Calculated properties

tetragonal Pt2AuCu5 (I4/mmm) by r2SCAN+SOC -> E_f -0.11 eV atom⁻¹
tetragonal Co2Ni4In2BC (I4/mmm) by r2SCAN+rVV10 -> E_f -0.09 eV atom⁻¹
La2InNiB2N2 (P-4m2) by DFT (r2SCAN) -> E_f -0.89 eV atom⁻¹
ScZrRuIr (F-43m) by DFT (PBEsol) -> E_f -0.83 eV atom⁻¹
monoclinic SrZrO3 (C2/m) by SevenNet-0 (machine-learned potential) -> E_f -3.20 eV atom⁻¹ [experiment: SrZrO3 (Pnma): formation enthalpy = -1767.3 kJ/mol (298 K)]
KLuO2 (P63/mmc) by hybrid DFT (HSE06) -> E_f -2.83 eV atom⁻¹
HfZrMo2 (Fm-3m) by hybrid DFT (HSE06) (remark: doubtful: it includes the strain energy of another functional's geometry) -> E_f 0.18 eV atom⁻¹
monoclinic Pb4At5I3 (Cm) by BEEF-vdW -> E_f -0.85 eV atom⁻¹
YSc2Ga3N6 (P-3m1) by DFT (PBEsol) -> E_f -1.00 eV atom⁻¹
Cu2FeI4 (I-42m) by r2SCAN+rVV10 -> E_f -0.46 eV atom⁻¹
ScTiIrGa (P4mm) by DFT (r2SCAN) -> E_f -0.77 eV atom⁻¹
orthorhombic YLaSi2 (Amm2) by BLYP -> E_f -0.64 eV atom⁻¹
tetragonal ZrNbAs (P4/nmm) by AM05 (remark: doubtful: it includes the strain energy of another functional's geometry) -> E_f -0.87 eV atom⁻¹
orthorhombic La3AsS2 (Immm) by DFT (PBEsol) -> E_f -2.03 eV atom⁻¹
trigonal MnCdZnO3 (P-3m1) by DFT (LDA) (remark: not the ground state; doubtful: it includes the strain energy of another functional's geometry) -> E_f -1.32 eV atom⁻¹
rhombohedral Ga2AlB2N5 (R3m) by DFT (LDA) (remark: doubtful: it includes the strain energy of another functional's geometry) -> E_f -0.95 eV atom⁻¹